{"formula": "TaCrNi₆", "sg": "Pmm2", "xc": "GGA-PBEsol", "density of states within about 0.4 eV of the Fermi level [states/eV per atom]": 0.891, "largest spin moment on one atom [μB]": 1.424}
{"formula": "M'-type YTaO₄", "xc": "optB88-vdW", "hole mass (harmonic mean over directions) [m_e]": 1.979}
{"formula": "SrMnF₆", "sg": "P312", "xc": "DD-RSH-CAM", "calculated band gap [eV]": 9.34}
{"formula": "Mg₅ZnS₂Te₄", "sg": "P3m1", "xc": "GGA-PBEsol", "elastic Debye temperature [K]": 215.7}